Computed values

Crystal; Space group; Functional; Computed VBM–CBM gap [eV]
ScNaS2; R-3m, rhombohedral; GW (G0W0@r2SCAN); 3.45
BaGeTeO6; P-6c2, hexagonal; HSE06; 4.95
Na2ZnSiTe4; I-42m; r2SCAN; 0.87
CaMg(PO4)F; C2/c; r2SCAN; 6.59